Calculated properties

SiAsS (space group P-1); HSE06; calculated minimum direct band gap 2.53 eV; calculated electronic band gap E$_{g}$ with SOC included 1.94 eV